{"formula": "anticotunnite Li2O", "xc": "mBJ", "remark": "doubtful", "hole conductivity effective mass (directional harmonic mean) [m_e]": 1.905}
{"formula": "MgVO3", "sg": "No. 63", "case": "(100) biaxial strain, ε_∥ = +2.4%, ε_⊥ = 0", "xc": "HSE06", "hole conductivity effective mass (directional harmonic mean) [m_e]": 4.995, "max. atomic spin moment m_s [μB]": 1.033, "E(ε) − E(0) [meV per atom]": 14.27, "average of the two in-plane principal stresses (tension taken as positive) [GPa]": 6.770}
{"formula": "Li2ZnSnS4", "sg": "No. 112", "xc": "r2SCAN", "hole conductivity effective mass (directional harmonic mean) [m_e]": 0.638}
{"formula": "MgGeO3", "sg": "No. 11", "case": "P = 4 GPa", "xc": "rev-vdW-DF2", "remark": "doubtful", "hole conductivity effective mass (directional harmonic mean) [m_e]": 4.700}
{"formula": "Hf2GeSiO8", "sg": "No. 115", "case": "(001) biaxial strain, ε = +0.5%", "xc": "PBEsol", "hole conductivity effective mass (directional harmonic mean) [m_e]": 3.068, "E(ε) − E(0) [meV per atom]": 0.448, "average of the two in-plane principal stresses (tension taken as positive) [GPa]": 1.467}
{"formula": "Th4N2Sb2SO", "sg": "C222", "case": "on the lattice of Th4N2Bi2SO", "xc": "PBEsol", "remark": "doubtful: the gap is so narrow that the bands may be inverted", "hole conductivity effective mass (directional harmonic mean) [m_e]": 0.217}
{"formula": "W2Mo2SeTe7", "sg": "No. 8", "xc": "rev-vdW-DF2", "remark": "doubtful: two programs disagree under rev-vdW-DF2", "hole conductivity effective mass (directional harmonic mean) [m_e]": 1.930}
{"formula": "Na5H4F", "sg": "R-3m", "xc": "vdW-DF", "hole conductivity effective mass (directional harmonic mean) [m_e]": 2.458}
{"formula": "Cd6S5Te", "sg": "No. 146", "case": "under uniaxial strain of +0.5% in the [1-100] direction", "xc": "PBEsol", "hole conductivity effective mass (directional harmonic mean) [m_e]": 0.352, "E(ε) − E(0) [meV per atom]": 0.051, "σ (uniaxial, tension positive) [GPa]": 0.230}
{"formula": "NaLi2Rh3S6", "sg": "No. 148", "case": "uniaxial ε_[0001] = +1.6%, ε_⊥ = 0", "xc": "PBEsol", "hole conductivity effective mass (directional harmonic mean) [m_e]": 1.273, "E(ε) − E(0) [meV per atom]": 1.133, "σ (uniaxial, tension positive) [GPa]": 1.381}
{"formula": "TlTaF8", "sg": "No. 38", "xc": "PBEsol", "remark": "doubtful", "hole conductivity effective mass (directional harmonic mean) [m_e]": 0.930}
{"formula": "Cs3SO4H", "sg": "No. 215", "xc": "r2SCAN", "hole conductivity effective mass (directional harmonic mean) [m_e]": 0.579}